Computed values

Crystal & Space group & Method & Enthalpy of formation [eV per atom] \\
\hline
SrCaAl & P4/nmm & r²SCAN+D3(BJ) & -0.1 \\